Computed values

ZrPdGe₂ (P4/nmm)
functional: HSE06
E_f: -0.70 eV atom⁻¹

Rb₃TeF (Pm3̄m), (001) biaxial strain, ε = +3%
functional: HSE06
mean atomic volume: 35.8 Å³ per atom